Simulation summary

F-43m CdS(110) on P4mm BaTiO3(100) by r2SCAN+rVV10 => work of interfacial separation 0.80 J m⁻², shortest nearest-neighbor distance across the interface 2.38 angstrom, interfacial dipole energy 0.81 eV
I4$_{1}$/amd Mo$_{2}$N(101) covered by P3$_{1}$21 GeO$_{2}$(10-10) by r2SCAN+rVV10 (remark: this method missed its lab check) => total (electronic + ionic) dielectric constant of the film's bulk phase along the interface normal 6.02, electronic contribution to the film material's bulk dielectric constant along the normal 2.99
crystalline PtRh deposited on a-ZrO$_{2}$, with 7 interfacial O atoms per nm² by DFT-r2SCAN (remark: a learned potential made the glass) => metal work function after separation from the dielectric 6.475 eV, work of separation W$_{sep}$ without relaxation 1.985 J m⁻²
P6$_{3}$/mmc Er(0001) covered by Im-3m Cr(111) by r2SCAN+rVV10 => work of interfacial separation 3.65 J m⁻², shortest nearest-neighbor distance across the interface 2.58 angstrom, contact potential across the interface 0.33 eV
I4/mmm Sr2ZnN2(001) on P-3m1 HfSe2(0001) by r2SCAN+rVV10 with HSE06 band edges => valence band offset (Sr$_{2}$ZnN$_{2}$ relative to HfSe$_{2}$) 0.35 eV, conduction band offset (Sr$_{2}$ZnN$_{2}$ relative to HfSe$_{2}$) 0.97 eV
ZnTe(001) contacted by Zr$_{2}$Pd by r2SCAN with HSE06 band edges (remark: this method failed its lab check) => Schottky barrier height for electrons 1.12 eV, Schottky barrier height for holes 0.84 eV
Ga$_{2}$AsSb(110) contacted by AgZn by DFT-r2SCAN => interfacial energy per unit area (γ$_{int}$) 0.48 J m⁻²
a-Al$_{0.6}$Si$_{0.4}$O$_{1.7}$ in contact with 4H-SiC by r2SCAN with hybrid band edges (remark: a learned potential made the glass) => valence-edge offset (barrier for holes) 3.482 eV